Calculated properties

rhombohedral TaSiC$_2$ (space group R3m), neutral Ta vacancy, 28-atom cell, from the pure elements by PET-MAD-S 1.6 (machine-learned potential) → ΔE$_f$ 3.8 eV
monoclinic Hf$_4$ZrCN$_4$ (space group Cm), neutral Hf vacancy (site 2 of 4), 30-atom cell, from the pure elements by DFT-PBE (remark: doubtful: it includes the strain energy of another functional's geometry) → ΔE$_f$ 4.6 eV
monoclinic Sc$_5$In$_2$N$_7$ (space group C2/m), neutral Sc vacancy (site 2 of 3), 42-atom cell, from the pure elements by DFT (r2SCAN) (remark: doubtful) → ΔE$_f$ 9.9 eV
orthorhombic ordered BaGe$_{0.5}$Si$_{0.5}$ (space group Amm2), neutral Ba vacancy (next to 8 Ba, 4 Ge and 3 Si), 28-atom cell, from the pure elements by DFT-PBE (remark: doubtful: it includes the strain energy of another functional's geometry) → ΔE$_f$ 1.9 eV
monoclinic Cs$_3$La$_3$Si$_2$I$_4$ (space group Cc), neutral Si vacancy (site 1 of 2), 24-atom cell, from the pure elements by AM05 (remark: doubtful: it includes the strain energy of another functional's geometry) → ΔE$_f$ 2.4 eV
Cd3SSeTe (space group P3m1), neutral Se interstitial (Se_i), supercell size: 24 atoms, reference: pure elements by DFT (r2SCAN) (remark: doubtful: it includes the strain energy of another functional's geometry) → ΔE$_f$ 1.1 eV
rhombohedral Ga$_5$AlAs$_6$ (space group R3), neutral As-on-Al antisite, 48-atom cell, from the pure elements by DFT (LDA) (remark: doubtful: it includes the strain energy of another functional's geometry) → ΔE$_f$ 2.1 eV
rhombohedral Mg$_2$CdZn$_3$O$_6$ (space group R3), neutral Mg vacancy (site 2 of 2), 24-atom cell, from the pure elements by DFT-PBEsol → ΔE$_f$ 8.5 eV
trigonal GeSb$_4$Te$_7$, neutral Te vacancy (site 2 of 4), 36-atom cell, from the pure elements by DFT (LDA) → ΔE$_f$ 1.7 eV
monoclinic SnSi$_{11}$ (space group Cm), neutral Sn-on-Si antisite (site 7 of 11), 36-atom cell, Si-rich by PET-MAD-S 1.6 (machine-learned potential) → ΔE$_f$ -1.5 eV
trigonal ordered W$_{0.5}$Mo$_{0.5}$SeTe (space group P3m1), neutral Te-on-Se antisite (next to 3 Mo), 24-atom cell, from the pure elements by SevenNet-0+D3(BJ) (machine-learned potential) → ΔE$_f$ 0.5 eV
rhombohedral Sb$_2$Te$_3$ (space group R-3m), neutral Cu in an interstitial position, 35-atom cell, Sb-rich by r2SCAN+D3(BJ) (remark: doubtful: it includes the strain energy of another functional's geometry) → ΔE$_f$ 1.2 eV
monoclinic IrPtPd$_2$Si$_4$ (space group Pm), neutral Ir vacancy, 32-atom cell, from the pure elements by DFT-PBEsol → ΔE$_f$ 2.4 eV
TiTaSi4 (space group Amm2), neutral Ti vacancy, 30-atom cell, from the pure elements by DFT-PBE (remark: doubtful: it includes the strain energy of another functional's geometry) → ΔE$_f$ 1.6 eV
orthorhombic ordered Ta$_{0.75}$Nb$_{0.25}$N (space group Cmm2), neutral Nb-on-Ta antisite (site 1 of 2), 32-atom cell, from the pure elements by DFT (r2SCAN) → ΔE$_f$ 0.0 eV
rhombohedral ordered Mg$_{0.5}$Zn$_{0.5}$O (space group R-3m), neutral Zn vacancy, 28-atom cell, from the pure elements by DFT (LDA) (remark: doubtful) → ΔE$_f$ 5.1 eV
cubic ordered Mg$_{0.5}$Zn$_{0.5}$Al$_2$O$_4$ (space group F-43m), neutral Al vacancy, 28-atom cell, from the pure elements by DFT-PBEsol → ΔE$_f$ 12.0 eV
Ru2B3 (space group P63/mmc), neutral B interstitial, 40-atom cell, Ru-rich by PET-MAD-S 1.6 (machine-learned potential) → ΔE$_f$ 2.3 eV
hexagonal ordered AlSe$_{0.5}$S$_{0.5}$ (space group P-6m2), neutral S vacancy, 32-atom cell, from the pure elements by rev-vdW-DF2 → ΔE$_f$ 3.9 eV
Mn3P2 (space group C2/m), neutral P vacancy (7-fold site), 30-atom cell, P-rich by PET-OMat-S (machine-learned potential) → ΔE$_f$ 2.4 eV
monoclinic ordered W$_{0.75}$Mo$_{0.25}$Si$_2$ (space group P2/m), neutral Si vacancy (site 1 of 4), 24-atom cell, from the pure elements by PET-OMat-S (machine-learned potential) → ΔE$_f$ 2.3 eV
Nb3CN2 (space group P-6m2), neutral C-on-N antisite, 24-atom cell, from the pure elements by DFT-PBEsol → ΔE$_f$ 2.3 eV
rhombohedral ordered Ga$_{0.6}$Al$_{0.4}$As$_{0.8}$Sb$_{0.2}$ (space group R3m), neutral Sb-on-As antisite (site 4 of 4), 30-atom cell, from the pure elements by DFT-PBE → ΔE$_f$ 0.7 eV
hexagonal Mg$_{17}$La$_2$ (space group P6$_3$/mmc), neutral La vacancy (18-fold site), 38-atom cell, La-rich by LAK (remark: doubtful: it includes the strain energy of another functional's geometry) → ΔE$_f$ 3.0 eV